Computed values

Calculations on CaSc₂O₄ (Fd3̄m) (partner: Al(111)) with a learned potential, on a structure that it relaxed and DFT didn't yield an interfacial work of adhesion to (111)-oriented aluminum, with both relaxation and energies from an ML potential rather than DFT of 1.25 J/m^2, a wetting ratio with the aluminum (111) surface predicted by a machine-learning force field on a geometry optimised by that force field and not by DFT of 0.59 and an interface energy with Al(111) from a machine-learned potential (structure relaxed with that potential, not DFT) of 1.36 J/m^2.